First-principles data

DFT-r2SCAN run on AlCFeY2 in P4/mmm finished: Re ε_r at 633 nm wavelength = 7.3, Im(ε) at 633 nm = 22
r²SCAN+rVV10 run on LuNaPo2 in R-3m finished: E_f = -1.19 eV per atom
r²SCAN+rVV10 run on SbSc2Y in Cmcm finished: antimony 5p occupation number per atom = 4.0, centroid of the occupied Sb 5p PDOS (E_F = 0) = -3.48 eV
DFT-r2SCAN run on Ga2MgMnRh4 in P4/mmm finished: average net Bader charge per Mg atom = 1.61 e, average net Bader charge per Mn atom = 0.88 e, average net Bader charge per Rh atom = -0.87 e, average net Bader charge per Ga atom = 0.49 e
DFT-r2SCAN run on P4Ru6Zr in P-6m2 finished: Re ε_r at 633 nm wavelength = 9.6, Im(ε) at 633 nm = 26
DFT-r2SCAN run on Pb2PtO4 in Pbam finished: average net Bader charge per Pb atom = 1.29 e, average net Bader charge per Pt atom = 1.60 e, average net Bader charge per O atom = -1.05 e
DFT-r2SCAN run on N3Na4Ta in Ibca finished: tantalum 5d occupation number per atom = 2.9, mean energy of the filled tantalum 5d states measured from the valence band edge = -2.42 eV, nitrogen 2p occupation number per atom = 4.4, mean energy of the filled nitrogen 2p states measured from the valence band edge = -1.44 eV
DFT-r2SCAN run on Al7Au in Fm-3m (remark: metallic, and in good metals electrons carry most of the heat) finished: B/G ratio = 1.97, longitudinal sound velocity = 5.88 km s⁻¹, transverse speed of sound = 3.24 km s⁻¹, average acoustic velocity = 3.61 km s⁻¹, characteristic Debye temperature Θ = 427 K, theoretical minimum κ_L = 1.1 W/m·K
DFT-r2SCAN run on KYP2O7 (potassium yttrium pyrophosphate) in P21/c finished: average net Bader charge per K atom = 0.91 e, average net Bader charge per Y atom = 2.37 e, average net Bader charge per P atom = 3.88 e, average net Bader charge per O atom = -1.58 e
r²SCAN+rVV10 run on Rb2NiMnS4 in Fddd finished: nickel 3d density of states at the Fermi energy per eV per nickel atom = 0.56, manganese 3d density of states at the Fermi energy per eV per manganese atom = 0.55, sulfur 3p density of states at the Fermi energy per eV per sulfur atom = 0.39
DFT-r2SCAN run on S2V3 in I4/mmm finished: Néel temperature = 838 K, mean-field transition temperature T_MF = 1330 K, Curie-Weiss temperature θ_CW = -1480 K, bandwidth of spin-wave excitations = 678 meV, fastest spin-wave speed = 93 km s⁻¹, slowest magnon speed = 39 km s⁻¹
DFT-HSE06 run on Li3PuCl7 in Cm finished: theoretical direct band gap = 2.30 eV
DFT-r2SCAN run on Ti5V7 in P-3m1 finished: titanium 3d density of states at the Fermi energy per eV per titanium atom = 1.51, vanadium 3d density of states at the Fermi energy per eV per vanadium atom = 0.90
DFT-r2SCAN run on Ge2NiTm in Cmcm finished: density of states at the Fermi level = 0.36 per eV per atom
DFT-r2SCAN run on Ga4Mg2NiPd in Amm2 finished: magnitude of the Pd quadrupole coupling constant = 51.0 MHz, highest NQR transition frequency for Pd = 15.2 MHz
DFT-r2SCAN run on Sc2CoGeSi in C2/m finished: C44 = 73.3 GPa, C55 = 74.9 GPa, C66 = 89.0 GPa, C15 = 3.5 GPa, C25 = 0.0 GPa, C35 = 8.1 GPa